According to DFT (PBEsol), cubic SrCsH3 (Pm-3m, #221) has a hole mass (harmonic mean over directions) of 0.778 m_e, a shear modulus (Hill average) of 15.42 GPa, a Young's modulus (Hill average) of 37.14 GPa, an elastic constant C11 of 48.19 GPa and an elastic constant C12 of 7.31 GPa. At the BEEF-vdW level, RbCaCl3 (P4/mbm) (on the lattice of RbSrCl3) (remark: doubtful) shows a hole mass (harmonic mean over directions) of 2.296 m_e. According to mBJ, CdMnSe2 (Cm) (+1.6% biaxial strain in the (001) plane, other dimensions held) (remark: doubtful) has a hole mass (harmonic mean over directions) of 0.655 m_e. At the AM05 level, orthorhombic Cs2Te3 (Cmc2_1, #36) (uniaxial [100] strain of +2%, laterally clamped) shows a hole mass (harmonic mean over directions) of 1.285 m_e. According to r2SCAN+D4, trigonal Cu3Lu3SeS5 (P31m, #157) ([1-100]–[11-20] shear strain: +3%) has a hole mass (harmonic mean over directions) of 0.506 m_e, an energy relative to the unstrained cell of 2.630 meV/atom and a shear stress of 1.429 GPa. According to DFT-LDA, SnPb2STe2 (P-3m1) has a hole mass (harmonic mean over directions) of 0.096 m_e. According to DFT (PBEsol), monoclinic Na6AsPS8 (Pm, #6) (+2% [001] uniaxial strain) (remark: doubtful) has a hole mass (harmonic mean over directions) of 4.282 m_e. At the AM05 level, monoclinic Mo2ZnMgO8 (P2, #3) ([010]–[001] shear strain: +2.25%) (remark: doubtful: the differences between the cells may be largely numerical noise or rounding) shows a hole mass (harmonic mean over directions) of 2.269 m_e.